Calculated properties

AlN$_2$Sc (#123), +2.4% (001) biaxial strain | SCAN | energy difference ΔE with respect to the unstrained lattice: 15.36 meV/atom | mean in-plane stress (negative in compression): 9.814 GPa
InAl2P2As (P3m1) | PET-MAD-S 1.6 (machine-learned potential) (remark: without LO-TO splitting) | highest-frequency Γ mode without LO–TO splitting: 423 cm⁻¹
GeSc2STe3 (R3m) | HISS+SOC | calculated electronic band gap: 0.0 eV
AuInMg$_2$ (#65) | DFT-r2SCAN | E$_{form}$: -0.3 eV per atom
Mg$_3$Pd$_6$Sc$_2$Zr (#71) | DFT-HSE06 | volume: 17 Å3/atom
InRu$_3$Sc$_2$ (#65) | DFT-PBEsol | polycrystalline P-wave velocity: 5.446 km/s | polycrystalline transverse sound velocity: 2.827 km/s | elastic Debye temperature θ$_D$: 374.2 K
CaO$_6$PbTi$_2$ (#38) | LC-ωPBE | calculated lowest direct bandgap: 8.732 eV
NNbO$_2$Sr (#99) | DFT-HSE06 | calculated electronic band gap: 3.0 eV [measured: NNbO2Sr (phase not stated): band gap = 1.8 eV]
AgAu$_2$Zn (#99) | PET-MAD-S 1.6 (machine-learned potential) (remark: doubtful: it relaxed to a cell whose proportions differ from the given one's by over 8%) | lowest optical phonon frequency at Γ (imaginary shown as negative): 55.44 cm⁻¹
O$_4$Pb$_3$Sr (#221) | r2SCAN+rVV10 | E$_{form}$: -1.7 eV per atom
HfNNb (#31) | DFT (LDA) | density of electronic states g(E) within roughly 0.2 eV on either side of the Fermi level: 0.332 states/eV per atom
B$_2$PSb (#160), +3% (11$\bar{2}$0) biaxial strain | PBEsol+D3 | volume: 15 Å3/atom
LaCoAl5 (P4/mmm) | M11-L | density of electronic states g(E) within roughly 0.2 eV on either side of the Fermi level: 0.271 states/eV per atom
HfN$_6$Ti$_4$Zr (#123) | HISS | density of electronic states g(E) within roughly 0.4 eV on either side of the Fermi level: 0.289 states/eV per atom
NiGe2 (Fm-3m) | HISS (remark: doubtful) | density of electronic states g(E) within roughly 0.4 eV on either side of the Fermi level: 0.227 states/eV per atom
AuCa$_2$Mg$_3$ (#166) | DFT-HSE06 (remark: doubtful) | density of electronic states g(E) within roughly 0.2 eV on either side of the Fermi level: 0.555 states/eV per atom
AsCa$_4$Cu$_4$Sb$_3$ (#107) | DFT-HSE06 | E$_{form}$: -0.8 eV per atom
AlInMgO$_4$ (#74) | optB88-vdW | calculated electronic band gap: 2.8 eV
AlGaN$_2$Sc$_6$ (#225) | rMS-RPBEl | volume: 17 Å3/atom
Ag$_2$S$_4$SnZn (#82) | DFT-PBEsol | lowest optical phonon frequency at Γ (imaginary shown as negative): 33.30 cm⁻¹
CdBe3S3Se (Pmm2), +3% uniaxial strain along [100], other dimensions held | DFT-HSE06 | lowest optical phonon frequency at Γ (imaginary shown as negative): 71.63 cm⁻¹
Au$_3$CaMg$_2$ (#123) | PET-OMat-S (machine-learned potential) | volume: 20 Å3/atom
1T-HfSe$_2$ (#164), +1% [0001] uniaxial strain | r2SCAN+D3(BJ) | energy difference ΔE with respect to the unstrained lattice: 0.204 meV/atom | longitudinal stress in uniaxial tension (+) or compression (−): 0.338 GPa
CdHgMg$_2$Se$_4$ (#6) | DFT-r2SCAN | volume: 29 Å3/atom
BaCa2SeO6 (R-3), +2% biaxial strain in the (0001) plane, other dimensions held | HLE16 | mean electronic dielectric constant ε$_∞$: 3.303 | static refractive index n(0) averaged over directions: 1.817 | birefringence Δn (n$_e$ − n$_o$): 0.011
S$_3$Sc$_2$ (#11) | DFT-HSE06 | calculated electronic band gap: 2.4 eV [measured: S3Sc2 (Fddd): band gap = 2.78 eV]
RuTi$_2$Zn (#123) | DFT (LDA) | density of electronic states g(E) within roughly 0.2 eV on either side of the Fermi level: 0.440 states/eV per atom | average v$_F$: 3.160 10⁵ m/s
MoRh$_5$ (#189) | r2SCAN+SOC | volume: 14 Å3/atom
Nb$_2$VW$_3$ (#123) | PET-MAD-S 1.6 (machine-learned potential) | E$_{form}$: 0.0 eV per atom
CdBe2S3 (I-4m2) | DFT (LDA) | volume: 17 Å3/atom
LiO2Cl (Cmcm), at 1 GPa | evGW0@r2SCAN | calculated electronic band gap: 6.9 eV
wurtzite SZn (#186) | DSH | calculated electronic band gap: 4.0 eV [measured: band gap = 3.91 eV (2H, 2 K, gap at Gamma)]